Computed values

* yttrium sesquioxide (space group Ia-3), bixbyite-type structure, in tension along [110], other stresses relaxed: r2SCAN meta-GGA interatomic distance of the most elongated Y-O neighbor pair at 12.5% strain in tension 2.500 Å, interatomic distance of the most elongated Y-O neighbor pair at 15% strain in tension 2.593 Å, interatomic distance of the most elongated Y-O neighbor pair at 17.5% strain in tension 2.784 Å, interatomic distance of the most elongated Y-O neighbor pair at 20% strain in tension 2.999 Å